Formula  Symmetry  System  Functional  Remark  Work function [eV]
Au$_{3}$In$_{2}$Sb (010)  Cmcm  film 3.7 angstroms in thickness  HSEsol  doubtful  4.19
YRhSb  F-43m  (110) surface, 11.4 Å film  N12  -  3.25
Zr$_{2}$PtGe (100)  P2$_{1}$/m  film 10.2 angstroms in thickness  PBEsol  -  3.90
HfZr$_{5}$N$_{5}$ (100)  C2/m  film 4.8 angstroms in thickness  r²SCAN  -  2.93
TiMoCu (100)  P4/nmm  film 6.2 angstroms in thickness  r2SCAN+D3(BJ)  -  3.75
IrCo$_{2}$Al (110)  P4/mmm  film 9.2 angstroms in thickness  r2SCAN+rVV10  -  4.71
AgAl (001)  P2$_{1}$/m  film 19.9 angstroms in thickness  HSEsol  doubtful  4.51
InBi  P-6m2  (11-20) surface, 12.0 Å film  r²SCAN  -  3.87